Computed values

formula & space group & case & functional & remark & result \\
\hline
Ba4SnSiS8 & Pm & - & HISS & - & theoretical bandgap energy 3.97 eV \\
ordered Cs$_{0.5}$Rb$_{0.5}$LiS & P4mm & - & DFT-PBEsol & - & CBM effective mass 0.32 m0 \\
Ag3As11 & Cm & -2% biaxial strain in the (001) plane & MACE-MPA-0 (machine-learned potential) & - & average volume per atom 25.2 Å³ per atom \\
Au$_{3}$InSb$_{2}$ & I4/mmm & - & DFT-r2SCAN & - & average volume per atom 23.2 Å³ per atom \\
RbAgSi2 & P4/mmm & - & DFT-r2SCAN & doubtful & static ε$_{r}$ 6.0 \\
ScRhGaAl$_{4}$ & P4/mmm & - & DFT-PBEsol & - & E$_{f}$ -0.64 eV/atom \\
LaAgO$_{3}$ & R$\bar{3}$c & - & M11-L & - & theoretical bandgap energy 0.00 eV \\
AuInSn & P42/mmc & - & optB86b-vdW & - & average DOS within approximately ±0.2 eV of the Fermi level 0.364 states/eV per atom \\